First-principles data

At the r2SCAN+rVV10 level, a free-standing (101) film of 8 cation layers cut from tetragonal (P42/nmc) ZrO2 (indexed on a 3.6 × 3.6 × 5.2 Å cell, in-plane lattice relaxed, with areas as cut, bare) (remark: not checked against measurements) shows an average cation Bader charge in cation layer 1 from the surface (averaged over both surfaces) of 2.68 e, an average cation Bader charge in cation layer 2 from the surface (averaged over both surfaces) of 2.70 e, an average cation Bader charge in cation layer 3 from the surface (averaged over both surfaces) of 2.69 e and an average cation Bader charge in cation layer 4 from the surface (averaged over both surfaces) of 2.69 e.
According to r2SCAN+rVV10, a free-standing (110) slab of monoclinic (P21/c) Hf0.5Zr0.5O2 with 6 cation layers (clean surfaces, Hf and Zr occupying alternate lattice planes) (remark: not checked against measurements) has an average cation Bader charge in cation layer 1 from the surface (averaged over both surfaces) of 2.58 e, an average cation Bader charge in cation layer 2 from the surface (averaged over both surfaces) of 2.64 e and an average cation Bader charge in cation layer 3 from the surface (averaged over both surfaces) of 2.66 e.